We ran HISS on a sheet of ZrS2Br2 and found that its computed largest energy gap near the Fermi level is 2.931 eV and its computed HOMO-LUMO gap is 2.931 eV. When Y₃Zn in P4/mmm is calculated with r2SCAN meta-GGA, the a-axis length is 3.578 Å and the length of lattice vector c is 8.829 Å. When the point defect Fe_Rh in Hf₂RuRh in Fm3̄m (site fraction 1/8) is calculated with DFT (PBEsol), the substitutional energy is 0.95 eV. When InAl₂Sb₃(010) in Imm2 (13.3 Å thick) is calculated with DFT (PBEsol), the computed band gap is 0.52 eV.